{"formula": "InPt2Mg3", "sg": "No. 227", "xc": "r2SCAN meta-GGA", "remark": "metallic, and in good metals electrons carry most of the heat", "ratio of bulk to shear moduli (K/G)": 2.83, "compressional wave velocity [km/s]": 4.04, "transverse elastic wave velocity vt [km/s]": 1.98, "average elastic wave velocity vm [km/s]": 2.22, "TD [K]": 248, "minimum lattice thermal conductivity [W/mK]": 0.63}
{"formula": "Pd5BaSi3", "sg": "No. 63", "xc": "r2SCAN meta-GGA", "remark": "metallic, and in good metals electrons carry most of the heat", "ratio of bulk to shear moduli (K/G)": 2.79, "compressional wave velocity [km/s]": 4.85, "transverse elastic wave velocity vt [km/s]": 2.39, "average elastic wave velocity vm [km/s]": 2.68, "TD [K]": 306, "minimum lattice thermal conductivity [W/mK]": 0.78}
{"formula": "Sc4SiSe2", "sg": "No. 63", "xc": "r2SCAN meta-GGA", "remark": "metallic, and in good metals electrons carry most of the heat", "ratio of bulk to shear moduli (K/G)": 2.09, "compressional wave velocity [km/s]": 5.76, "transverse elastic wave velocity vt [km/s]": 3.11, "average elastic wave velocity vm [km/s]": 3.48, "TD [K]": 375, "minimum lattice thermal conductivity [W/mK]": 0.87}
{"formula": "IrY3Te2", "sg": "No. 71", "xc": "r2SCAN+rVV10", "remark": "metallic, and in good metals electrons carry most of the heat", "ratio of bulk to shear moduli (K/G)": 2.12, "compressional wave velocity [km/s]": 3.98, "transverse elastic wave velocity vt [km/s]": 2.14, "average elastic wave velocity vm [km/s]": 2.39, "TD [K]": 236, "minimum lattice thermal conductivity [W/mK]": 0.50}
{"formula": "Mn5Ti6Si", "sg": "No. 59", "xc": "r2SCAN meta-GGA", "remark": "metallic, and in good metals electrons carry most of the heat", "ratio of bulk to shear moduli (K/G)": 1.67, "compressional wave velocity [km/s]": 6.09, "transverse elastic wave velocity vt [km/s]": 3.51, "average elastic wave velocity vm [km/s]": 3.90, "TD [K]": 485, "minimum lattice thermal conductivity [W/mK]": 1.3}
{"formula": "Al2GaPt2NiHf3", "sg": "No. 38", "xc": "r2SCAN meta-GGA", "remark": "metallic, and in good metals electrons carry most of the heat", "ratio of bulk to shear moduli (K/G)": 2.00, "compressional wave velocity [km/s]": 4.82, "transverse elastic wave velocity vt [km/s]": 2.64, "average elastic wave velocity vm [km/s]": 2.95, "TD [K]": 343, "minimum lattice thermal conductivity [W/mK]": 0.86}
{"formula": "GaZnPtSr", "sg": "No. 160", "xc": "r2SCAN meta-GGA", "remark": "metallic, and in good metals electrons carry most of the heat", "ratio of bulk to shear moduli (K/G)": 2.46, "compressional wave velocity [km/s]": 3.71, "transverse elastic wave velocity vt [km/s]": 1.91, "average elastic wave velocity vm [km/s]": 2.14, "TD [K]": 225, "minimum lattice thermal conductivity [W/mK]": 0.52}
{"formula": "C14H24AuKN2O6S2", "sg": "No. 2", "xc": "r2SCAN+rVV10", "ratio of bulk to shear moduli (K/G)": 2.50, "compressional wave velocity [km/s]": 3.06, "transverse elastic wave velocity vt [km/s]": 1.56, "average elastic wave velocity vm [km/s]": 1.75, "TD [K]": 241, "minimum lattice thermal conductivity [W/mK]": 0.73}
{"formula": "CrBaSe2F", "sg": "No. 11", "xc": "r2SCAN meta-GGA", "ratio of bulk to shear moduli (K/G)": 1.96, "compressional wave velocity [km/s]": 4.19, "transverse elastic wave velocity vt [km/s]": 2.31, "average elastic wave velocity vm [km/s]": 2.57, "TD [K]": 269, "minimum lattice thermal conductivity [W/mK]": 0.60}
{"formula": "NbEuNaKO5", "sg": "No. 129", "xc": "r2SCAN meta-GGA", "ratio of bulk to shear moduli (K/G)": 2.00, "compressional wave velocity [km/s]": 5.34, "transverse elastic wave velocity vt [km/s]": 2.92, "average elastic wave velocity vm [km/s]": 3.26, "TD [K]": 396, "minimum lattice thermal conductivity [W/mK]": 1.0}
{"formula": "Fe5GaGe2", "sg": "I4/mmm", "xc": "r2SCAN meta-GGA", "remark": "metallic, and in good metals electrons carry most of the heat", "ratio of bulk to shear moduli (K/G)": 2.26, "compressional wave velocity [km/s]": 5.17, "transverse elastic wave velocity vt [km/s]": 2.73, "average elastic wave velocity vm [km/s]": 3.05, "TD [K]": 387, "minimum lattice thermal conductivity [W/mK]": 1.1}
{"formula": "Sc4Pt2AgZn", "sg": "R-3m", "xc": "r2SCAN meta-GGA", "remark": "metallic, and in good metals electrons carry most of the heat", "ratio of bulk to shear moduli (K/G)": 2.77, "compressional wave velocity [km/s]": 4.55, "transverse elastic wave velocity vt [km/s]": 2.25, "average elastic wave velocity vm [km/s]": 2.52, "TD [K]": 285, "minimum lattice thermal conductivity [W/mK]": 0.73}
{"formula": "AuRh2La2Si3", "sg": "No. 38", "xc": "r2SCAN meta-GGA", "remark": "metallic, and in good metals electrons carry most of the heat", "ratio of bulk to shear moduli (K/G)": 1.86, "compressional wave velocity [km/s]": 5.14, "transverse elastic wave velocity vt [km/s]": 2.88, "average elastic wave velocity vm [km/s]": 3.20, "TD [K]": 354, "minimum lattice thermal conductivity [W/mK]": 0.84}
{"formula": "Sn2MnY6S14", "sg": "No. 143", "xc": "r2SCAN meta-GGA", "ratio of bulk to shear moduli (K/G)": 2.07, "compressional wave velocity [km/s]": 5.04, "transverse elastic wave velocity vt [km/s]": 2.73, "average elastic wave velocity vm [km/s]": 3.05, "TD [K]": 323, "minimum lattice thermal conductivity [W/mK]": 0.74}
{"formula": "Tl5Dy3", "sg": "No. 63", "xc": "r2SCAN meta-GGA", "remark": "metallic, and in good metals electrons carry most of the heat", "ratio of bulk to shear moduli (K/G)": 2.59, "compressional wave velocity [km/s]": 2.82, "transverse elastic wave velocity vt [km/s]": 1.42, "average elastic wave velocity vm [km/s]": 1.60, "TD [K]": 160, "minimum lattice thermal conductivity [W/mK]": 0.36}
{"formula": "SnPd6Sr2B", "sg": "No. 166", "xc": "r2SCAN meta-GGA", "remark": "metallic, and in good metals electrons carry most of the heat", "ratio of bulk to shear moduli (K/G)": 2.80, "compressional wave velocity [km/s]": 4.22, "transverse elastic wave velocity vt [km/s]": 2.08, "average elastic wave velocity vm [km/s]": 2.33, "TD [K]": 258, "minimum lattice thermal conductivity [W/mK]": 0.64}